First-principles data

rhombohedral Bi2Te3 (R-3m), nanosheet, 1 layer by r²SCAN+D3(BJ) => mean electron mass 0.11 electron masses
Al2CuPt4La (C2/m) by r²SCAN => density of states within about 0.4 eV of the Fermi level 0.391 states/eV per atom